LDA predicts that a bilayer of GaSe-type In2SSe (Se-In-In-S from the bottom) on InSe in AbbA AbbA stacking (sites lettered from the bottom, anions in capitals, strained to a common lattice) (remark: not checked against measurements) has an energy relative to AbbA BccB stacking of 77.24 meV per unit cell, an interlayer spacing between the facing atomic planes of 3.692 Å and an electrostatic potential step (vacuum above minus below) of -200.8 mV.
HSE06-D3(BJ) on r2SCAN+rVV10 geometries gives a parallel bilayer of GaSe in AbbA AbbA stacking (sites lettered from the bottom, anions in capitals) (remark: not checked against measurements; sensitive to the layer spacing, which this method didn't relax) an energy relative to AbbA BccB stacking of 106.00 meV per unit cell.
r2SCAN+rVV10 predicts that a parallel bilayer of InSe with its upper layer shifted 5/12 of the cell's long diagonal from AbbA AbbA stacking (at -4% biaxial strain, sites lettered from the bottom, anions in capitals, AbbA BccB is at 1/3) (remark: not checked against measurements) has an energy relative to AbbA BccB stacking of 8.18 meV per unit cell, an interlayer spacing between the facing atomic planes of 3.263 Å and an electrostatic potential step (vacuum above minus below) of -4.3 mV.
HSE06-D3(BJ) on r2SCAN+rVV10 geometries gives a parallel bilayer of GaS in AbbA AbbA stacking (sites lettered from the bottom, anions in capitals) (remark: not checked against measurements; sensitive to the layer spacing, which this method didn't relax) an energy relative to AbbA BccB stacking of 91.06 meV per unit cell.